| Crystal | Symmetry | System | Theory | Result |
|---|---|---|---|---|
| NbMoO₄ | Cmmm | - | DFT (PBE) | D_calc 6.044 g cm⁻³; average nearest-neighbor distance 2.008 Å; cell length a 6.991 Å; b lattice parameter 7.028 Å; cell parameter along the c axis 2.828 Å; average nearest-neighbor distance at the 6-coordinate Mo site 2.031 Å |
| VTa2NbO8 | Cmmm | -1% biaxial strain in the (010) plane | DFT (PBEsol) | DOS near EF (about ±0.4 eV) 0.472 states/eV per atom; spin polarization P close to the Fermi level 23.75 %; largest local spin magnetic moment μ_spin 1.975 μ_B; strain energy 4.312 meV atom⁻¹; mean biaxial stress (tension positive) -5.682 GPa |